Calculated properties

Sr3Yb2As3 (No. 193) was studied in r²SCAN+rVV10, where its G equals 30 GPa and its modulus of elasticity equals 73 GPa.

Within r²SCAN+rVV10, CsIn4As3S2 (No. 115) is found to have a G of 22 GPa and a modulus of elasticity of 57 GPa.